| Formula | System | Method | ZPVE correction to ΔE‡ referenced to the adsorbed reactants [eV] | ΔE_ZPE of the TS, referenced to infinitely separated reactants [eV] | ZPE contribution to the adsorption energy of the intact reactant [eV] | Zero-point energy correction to the reaction energy (separated reactants to separated products) [eV] |
|---|---|---|---|---|---|---|
| α-cristobalite SiO2(101) surface with 4.9 single silanol groups/nm² | reaction O-W(NtBu)2(NMe2)* + H2O2 → O-W(NtBu)2(OOH)* + HNMe2 (co-reactant's ligand exchange; following O-H* + W(NtBu)2(NMe2)2 → O-W(NtBu)2(NMe2)* + HNMe2; the grafted W is bonded to one O of the surface), calculated in a cell of 1.63 square nanometers | r2SCAN+rVV10 | -0.08 | 0.00 | 0.07 | 0.03 |